Computed values

Compound & System & Method & Remark & ΔE$_a$,app (covered − clean), with gas-phase reference states [eV] \\
\hline
surface reaction HCOOH(ads) → HCOO(ads) + H(ads) on Cp-covered Ir(111) (1.9 Cp nm⁻²) & cell cross-section 1.61 nm^2 & RPBE//rev-vdW-DF2 & the layer has a lower arrangement that the search missed; the clean surface's cell may differ in width & 0.07 \\